- V_O near the a-ZrO2/a-Al2O3 interface, a-Al2O3 side, 0.3 Å from interface 2, local coordination 1 Al + 2 Zr: HSE06 (remark: one site in one model; a metastable level; this method missed its lab check) vertical defect level above the valence band edge of amorphous ZrO2, charge state +1 to 0 4.74 eV, reorganization energy in the final charge state, q = +1 → 0 1.26 eV, vertical defect level above the valence band edge of amorphous ZrO2, charge state 0 to +1 2.14 eV, reorganization energy in the final charge state, q = 0 → +1 1.34 eV, mass-weighted displacement ΔQ between charge states +1 and 0 3.9 amu^½ Å